Simulation summary

* Y2FeAg in P4/mmm: GGA-PBEsol formation energy per atom -0.11 eV per atom
* SnGaPtBaGe in Aem2, 1/1 SL: HSE formation energy per atom -0.73 eV per atom